crystal	symmetry	functional	calculated offset of the lowest direct gap above the band gap from the TASK meta-GGA [eV]
GaAs5	Pbam	TASK	0.28